Computed values

Q: What does scalar-relativistic r2SCAN give for an isolated neutral C–P atom pair (screened-to-unscreened ratio of the internuclear potential, for the lowest state found) (remark: not checked against measurements)?
A: The screening function (0.3 Å apart) is 0.225, the screening function (0.35 Å apart) is 0.182, the screening function (0.4 Å apart) is 0.147, the screening function (0.45 Å apart) is 0.120, the screening function (0.5 Å apart) is 0.0993 and the screening function (0.6 Å apart) is 0.0703.

Q: What does scalar-relativistic r2SCAN give for an isolated pair of neutral K and Se atoms (lowest electronic state found, the interaction energy over the bare nuclei's repulsion) (remark: not checked against measurements)?
A: The screening function (0.2 Å apart) is 0.254, the screening function (0.25 Å apart) is 0.194, the screening function (0.3 Å apart) is 0.151, the screening function (0.35 Å apart) is 0.121, the screening function (0.4 Å apart) is 0.0996 and the screening function (0.45 Å apart) is 0.0816.

Task: estimate the scalar-relativistic r2SCAN result for an isolated pair of neutral Al and Cl atoms (lowest electronic state found, the interaction energy over the bare nuclei's repulsion) (remark: not checked against measurements).
Answer: screening function (0.125 Å apart) 0.437, screening function (0.15 Å apart) 0.385, screening function (0.2 Å apart) 0.298, screening function (0.25 Å apart) 0.234, screening function (0.3 Å apart) 0.189 and screening function (0.35 Å apart) 0.158

Task: estimate the scalar-relativistic r2SCAN result for an isolated neutral Ti–Co atom pair (screened-to-unscreened ratio of the internuclear potential, for the lowest state found) (remark: not checked against measurements; r2SCAN's free Ti atom has a configuration that isn't the lowest in CCSD(T); r2SCAN's free Co atom has a configuration that isn't the lowest in CCSD(T)).
Answer: screening function (0.8 Å apart) 0.0148, screening function (0.9 Å apart) 0.00959, screening function (1 Å apart) 0.00608, screening function (1.1 Å apart) 0.00365, screening function (1.2 Å apart) 0.00200 and screening function (1.3 Å apart) 0.000908

Task: estimate the scalar-relativistic r2SCAN result for an isolated neutral Ge–Bi atom pair (screened-to-unscreened ratio of the internuclear potential, for the lowest state found) (remark: not checked against measurements; lacks spin-orbit coupling, which matters here).
Answer: screening function (1.1 Å apart) 0.00407, screening function (1.2 Å apart) 0.00282, screening function (1.3 Å apart) 0.00196, screening function (1.4 Å apart) 0.00136, screening function (1.5 Å apart) 0.000922 and screening function (1.6 Å apart) 0.000605

Task: estimate the scalar-relativistic r2SCAN result for an isolated neutral I–Lu atom pair (screened-to-unscreened ratio of the internuclear potential, for the lowest state found) (remark: not checked against measurements).
Answer: screening function (0.4 Å apart) 0.0607, screening function (0.45 Å apart) 0.0469, screening function (0.5 Å apart) 0.0370, screening function (0.6 Å apart) 0.0240, screening function (0.7 Å apart) 0.0160 and screening function (0.8 Å apart) 0.0108

Task: estimate the scalar-relativistic r2SCAN result for an isolated neutral Ti–Mo atom pair (screened-to-unscreened ratio of the internuclear potential, for the lowest state found) (remark: not checked against measurements).
Answer: screening function (0.6 Å apart) 0.0404, screening function (0.7 Å apart) 0.0276 and screening function (0.8 Å apart) 0.0180

Q: What does scalar-relativistic r2SCAN give for an isolated neutral Te–Hf atom pair (screened-to-unscreened ratio of the internuclear potential, for the lowest state found) (remark: not checked against measurements; lacks spin-orbit coupling, which matters here)?
A: The screening function (1.1 Å apart) is 0.00386, the screening function (1.2 Å apart) is 0.00279, the screening function (1.3 Å apart) is 0.00200, the screening function (1.4 Å apart) is 0.00143, the screening function (1.5 Å apart) is 0.00103 and the screening function (1.6 Å apart) is 0.000713.